Computed values

We ran DFT-LDA on a sheet of Bi2Sb2SeTe5 (C2/m) (1 layer) and found that its ionization energy is 5.4 eV.
When Ga at the Si position (GaSi) (site 2 of 2) in ordered Ge₁.₅Si₁.₅N₄ (#5) (1 in 6) is calculated with WC (remark: doubtful: it includes the strain energy of another functional's geometry), the substitution energy is 2.7 eV.
We ran DFT (PBEsol) on Pd₃Pt₅ (#139) (remark: doubtful) and found that its average DOS within approximately ±0.4 eV of the Fermi level is 1.519 states/eV per atom.
We ran DFT (PBE) on ordered Ba₀.₅Ca₀.₅F₂ (#166) and found that its theoretical VBM–CBM gap is 6.4 eV.
When Pb at the Al position (PbAl) in cubic Laves phase Al₂Ca (1 in 16) is calculated with TPSS (remark: doubtful: it includes the strain energy of another functional's geometry), the substitution energy is 0.4 eV.
We ran SevenNet-l3i5+D3(BJ) (machine-learned potential) on a neutral missing In atom (VIn) in ordered In₀.₅Ga₀.₅As₀.₅Sb₀.₅ (#160) (28-atom cell, from the pure elements) and found that its E_form is 1.6 eV.
We ran WC on Hf2TiGeO8 (Pmmm) and found that its V/N is 11 A^3/atom.
We ran PET-OMat-S (machine-learned potential) on Co at the Cr position (CoCr) in CrMo₃N₄ (#164) (1 in 4) and found that its substitution energy is 1.0 eV.